First-principles data

potassium iron palladium fluoride (KFePdF6) (Pnma, orthorhombic) by r²SCAN linear response, mean field → molecular-field Néel point from a linear-response calculation 868 K
BaFe2O4 (Ama2), transition: Néel by r²SCAN linear response, mean field → molecular-field Néel point from a linear-response calculation 1597 K
Pd2ClF3 (P-1, triclinic) by r²SCAN linear response, mean field → molecular-field Néel point from a linear-response calculation 435 K
sodium manganese selenide (Na2MnSe2) (Ibam, orthorhombic), transition: Néel by PBE+U linear response, mean field → molecular-field Néel point from a linear-response calculation 631 K
perovskite KVF3 (Pm-3m), transition: Néel by r²SCAN linear response → molecular-field Néel point from a linear-response calculation 189 K, magnon bandwidth from linear-response theory 33 meV, spin-wave velocity vsw from linear-response theory 12.0 km/s
strontium copper oxide (SrCu2O3) (Cmmm, orthorhombic) by r²SCAN linear response, mean field → molecular-field Néel point from a linear-response calculation 479 K
cesium nickel manganese chloride (Cs2NiMnCl6) (P4/mmm, tetragonal) by r²SCAN linear response, mean field → molecular-field Néel point from a linear-response calculation 410 K
lithium calcium osmium oxide (Li2CaOs2O7) (I4/mmm, tetragonal) by r²SCAN linear response, mean field → molecular-field Néel point from a linear-response calculation 909 K
Sr2Ni2O3F2 (Fmmm, orthorhombic), transition: Néel by r²SCAN linear response, mean field → molecular-field Néel point from a linear-response calculation 653 K
Sr3Fe2O5Br2 (I4/mmm, tetragonal) by r²SCAN linear response, mean field → molecular-field Néel point from a linear-response calculation 1156 K
cobalt iron fluoride (CoFeF6) (P2/m, monoclinic) by r²SCAN linear response, mean field → molecular-field Néel point from a linear-response calculation 781 K
Rb2NiPdF6 (P4/mmm) by r²SCAN linear response, mean field → molecular-field Néel point from a linear-response calculation 856 K
rubidium nickel fluoride (Rb2NiF4) (I4/mmm, tetragonal), transition: Néel by r²SCAN linear response, mean field → molecular-field Néel point from a linear-response calculation 262 K
scandium vanadium telluride (Sc2VTe4) (Cm, monoclinic) by r²SCAN linear response, mean field → molecular-field Néel point from a linear-response calculation 92 K
lithium manganese gallium arsenide (Li4MnGaAs3) (Pmmn, orthorhombic), transition: Néel by r²SCAN linear response, mean field → molecular-field Néel point from a linear-response calculation 1122 K
Ra2CoF6 (I4/mmm) by r²SCAN linear response, mean field → molecular-field Néel point from a linear-response calculation 191 K
sodium cobalt oxide (Pna21, orthorhombic), transition: Néel by r²SCAN+U linear response → molecular-field Néel point from a linear-response calculation 731 K, linear-response Curie–Weiss temperature ΘCW -704 K, magnon bandwidth from linear-response theory 104 meV, spin-wave velocity vsw from linear-response theory 30.8 km/s
cobalt zinc hydride (CoZnH3) (Pm-3m, cubic) by r²SCAN linear response, mean field → molecular-field Néel point from a linear-response calculation 1162 K
Nb3Mn2FeB4 (Pmmn), transition: Néel by PBE linear response, mean field → molecular-field Néel point from a linear-response calculation 922 K
SrFe2O3Cl2 (Immm, orthorhombic) by r²SCAN linear response, mean field → molecular-field Néel point from a linear-response calculation 1003 K
iron(IV) fluoride (I4/mmm, tetragonal) by r²SCAN linear response, mean field → molecular-field Néel point from a linear-response calculation 105 K
lithium nickel iron oxide (Li4Ni3Fe4O11) (C2/m, monoclinic), transition: Néel by r²SCAN+U linear response → molecular-field Néel point from a linear-response calculation 526 K
ordered NiSe0.5S0.5 (P-6m2, hexagonal) by r²SCAN linear response, mean field → molecular-field Néel point from a linear-response calculation 757 K
K3Co2F7 (I4/mmm) by r²SCAN linear response, mean field → molecular-field Néel point from a linear-response calculation 235 K
K2Sr2CuO2(CO3)2 (Cmce) by r²SCAN linear response, mean field → molecular-field Néel point from a linear-response calculation 366 K
K2Ca2CuO2(CO3)2 (Ccce) by r²SCAN linear response, mean field → molecular-field Néel point from a linear-response calculation 429 K
rubidium nickel fluoride (Rb2NiF5) (P4/mmm, tetragonal) by r²SCAN linear response, mean field → molecular-field Néel point from a linear-response calculation 371 K
sodium lithium chromium arsenide (NaLiCrAs) (P4/nmm, tetragonal) by r²SCAN linear response, mean field → molecular-field Néel point from a linear-response calculation 1277 K
K4MnO3I2 (C2/m), transition: Néel by r²SCAN linear response, mean field → molecular-field Néel point from a linear-response calculation 609 K
rubidium copper manganese sulfide (RbCuMnS2) (I-4m2, tetragonal) by r²SCAN linear response, mean field → molecular-field Néel point from a linear-response calculation 570 K
cubic RbNiF3 (Pm-3m), transition: Néel by r²SCAN linear response, mean field → molecular-field Néel point from a linear-response calculation 357 K
copper cadmium oxide (CuCdO2) (Pmma, orthorhombic) by r²SCAN linear response, mean field → molecular-field Néel point from a linear-response calculation 405 K